Calculated properties

Q: What does LDA (VWN) give for a (11-20) slab of InZr2 (P63/mmc) (10.0 Å thick layer) (remark: doubtful: it includes the strain energy of another functional's geometry)?
A: The γ_surf is 1.69 J/m^2.

Q: What does rMS-RPBEl give for the (010) surface of HfTa2MoC4 (C2/m) (7.9 Å film) (remark: doubtful: it includes the strain energy of another functional's geometry)?
A: The γ_surf is 3.11 J/m^2.

Task: estimate the HSE06 hybrid DFT result for a (101) slab of Ti2Sr3O6 (I4/mmm) (3.8 Å thick layer) (remark: doubtful: it includes the strain energy of another functional's geometry).
Answer: γ_surf 0.95 J/m^2

Task: estimate the r2SCAN meta-GGA result for a (100) slab of Ag2Pd5 (C2/c) (12.3 Å thick layer).
Answer: γ_surf 1.75 J/m^2

Q: What does WC give for a (10-10) slab of Cu2Pd6Ge (P-62m) (12.5 Å thick layer) (remark: doubtful: it includes the strain energy of another functional's geometry)?
A: The γ_surf is 1.75 J/m^2.

Q: What does HSE06 hybrid DFT give for the (100) surface of KIO2F2 (Pca21) (8.3 Å film)?
A: The γ_surf is 0.21 J/m^2.

Task: estimate the SG4 result for a (010) slab of ZrAuInTe3 (Cmcm) (22.4 Å thick layer) (remark: doubtful: it includes the strain energy of another functional's geometry).
Answer: γ_surf 0.11 J/m^2

Q: What does optB88-vdW give for the (010) surface of W2Si3Ge (Amm2) (4.6 Å film) (remark: doubtful: it includes the strain energy of another functional's geometry)?
A: The γ_surf is 2.02 J/m^2.

Q: What does r2SCAN meta-GGA give for a (110) slab of AuNiTi2 (P4mm) (8.9 Å thick layer)?
A: The γ_surf is 1.67 J/m^2.

Q: What does r2SCAN meta-GGA give for a (010) slab of CuNi3 (C2/m) (4.9 Å thick layer)?
A: The γ_surf is 2.37 J/m^2.

Q: What does EAM (force field) give for a (110) slab of PdTa5 (P4/mmm) (7.0 Å thick layer)?
A: The γ_surf is 1.88 J/m^2.

Q: What does HSE06 hybrid DFT give for a (0001) slab of CuAg4 (R-3m) (11.4 Å thick layer) (remark: doubtful: it includes the strain energy of another functional's geometry)?
A: The γ_surf is 0.78 J/m^2.

Q: What does PET-OMat-S (machine-learned potential) give for a (110) slab of AgY2Mg (P4/mmm) (13.0 Å thick layer)?
A: The γ_surf is 0.88 J/m^2.

Task: estimate the rigid-ion Morse (force field) result for the (11-20) surface of MgZrO3 (R-3) (8.0 Å film).
Answer: γ_surf 2.11 J/m^2

Q: What does AM05 give for a (100) slab of Ga6Mg2Ba (Immm) (4.3 Å thick layer) (remark: doubtful: it includes the strain energy of another functional's geometry)?
A: The γ_surf is 0.75 J/m^2.

Q: What does r2SCAN+D3(BJ)-ATM give for a (10-11) slab of SnTi2O6 (P-31m) (12.4 Å thick layer)?
A: The γ_surf is 1.11 J/m^2.

Task: estimate the DFT (PBEsol) result for a (010) slab of TiZr3O8 (Cmmm) (10.2 Å thick layer).
Answer: γ_surf 1.01 J/m^2

Task: estimate the MACE-MPA-0 (machine-learned potential) result for a (010) slab of HgK2SeTe (P21/m) (9.1 Å thick layer).
Answer: γ_surf 0.27 J/m^2

Task: estimate the EAM (force field) result for a (11-20) slab of AlCuTi (P-6m2) (10.5 Å thick layer).
Answer: γ_surf 1.24 J/m^2

Q: What does optB88-vdW give for a (100) slab of AlCuCa (I4/mmm) (8.6 Å thick layer) (remark: doubtful: it includes the strain energy of another functional's geometry)?
A: The γ_surf is 0.99 J/m^2.

Task: estimate the HSE06 hybrid DFT result for the (010) surface of ScTa2Ru (Immm) (9.0 Å film) (remark: doubtful: it includes the strain energy of another functional's geometry).
Answer: γ_surf 2.22 J/m^2

Q: What does BEEF-vdW give for a (110) slab of MoWNb2 (P4/mmm) (4.5 Å thick layer) (remark: doubtful: it includes the strain energy of another functional's geometry)?
A: The γ_surf is 2.80 J/m^2.

Task: estimate the HSE06 hybrid DFT result for a (101) slab of AgPd4Ca5 (P4/mmm) (6.9 Å thick layer) (remark: doubtful: it includes the strain energy of another functional's geometry).
Answer: γ_surf 1.03 J/m^2

Q: What does DFT-LDA give for the (100) surface of MgGa2SiN4 (I-42m) (11.4 Å film) (remark: doubtful: it includes the strain energy of another functional's geometry)?
A: The γ_surf is 3.54 J/m^2.